Calculated properties

| Crystal | Space group | Functional | Result |
|---|---|---|---|
| Cr3N2 | I4/mmm | DFT (r2SCAN) | unscreened plasma frequency 2.13 eV; r.m.s. Fermi speed 4.23 ×10⁵ m/s; interconnect figure of merit ρλ 49.1 ×10⁻¹⁶ Ω m²; min. plasma freq. 1.21 eV; highest plasma frequency ωp in any direction 2.47 eV; ρλ product along the best axis 37.0 ×10⁻¹⁶ Ω m² |
| Sc4MgZnAl2 | R-3m | DFT (r2SCAN) | unscreened plasma frequency 2.98 eV; r.m.s. Fermi speed 3.31 ×10⁵ m/s; interconnect figure of merit ρλ 20.0 ×10⁻¹⁶ Ω m²; min. plasma freq. 2.89 eV; highest plasma frequency ωp in any direction 3.14 eV; ρλ product along the best axis 19.2 ×10⁻¹⁶ Ω m² |
| Te2Se | P-3m1 | r²SCAN+rVV10 | unscreened plasma frequency 4.34 eV; r.m.s. Fermi speed 7.86 ×10⁵ m/s; interconnect figure of merit ρλ 23.4 ×10⁻¹⁶ Ω m²; min. plasma freq. 4.30 eV; highest plasma frequency ωp in any direction 4.43 eV; ρλ product along the best axis 20.0 ×10⁻¹⁶ Ω m² |
| Mg2Rh2Zn | P4/mbm | DFT (r2SCAN) | unscreened plasma frequency 2.90 eV; r.m.s. Fermi speed 3.88 ×10⁵ m/s; interconnect figure of merit ρλ 27.1 ×10⁻¹⁶ Ω m²; min. plasma freq. 2.16 eV; highest plasma frequency ωp in any direction 3.98 eV; ρλ product along the best axis 16.2 ×10⁻¹⁶ Ω m² |
| SrAl(PO4)2 | P-3m1 | DFT (r2SCAN) | unscreened plasma frequency 1.32 eV; r.m.s. Fermi speed 1.69 ×10⁵ m/s; interconnect figure of merit ρλ 50.1 ×10⁻¹⁶ Ω m²; min. plasma freq. 1.26 eV; highest plasma frequency ωp in any direction 1.43 eV; ρλ product along the best axis 41.6 ×10⁻¹⁶ Ω m² |
| TiNi10B3 | Fm-3m | DFT (r2SCAN) | unscreened plasma frequency 2.72 eV; r.m.s. Fermi speed 2.38 ×10⁵ m/s; interconnect figure of merit ρλ 17.5 ×10⁻¹⁶ Ω m² |
| NiCu4Zn | C2/m | DFT (r2SCAN) | unscreened plasma frequency 6.70 eV; r.m.s. Fermi speed 7.32 ×10⁵ m/s; interconnect figure of merit ρλ 8.23 ×10⁻¹⁶ Ω m²; min. plasma freq. 6.13 eV; highest plasma frequency ωp in any direction 6.98 eV; ρλ product along the best axis 7.58 ×10⁻¹⁶ Ω m² |
| Cr3Se3S | Cm | DFT (r2SCAN) | unscreened plasma frequency 1.55 eV; r.m.s. Fermi speed 2.57 ×10⁵ m/s; interconnect figure of merit ρλ 59.3 ×10⁻¹⁶ Ω m²; min. plasma freq. 1.19 eV; highest plasma frequency ωp in any direction 1.80 eV; ρλ product along the best axis 47.2 ×10⁻¹⁶ Ω m² |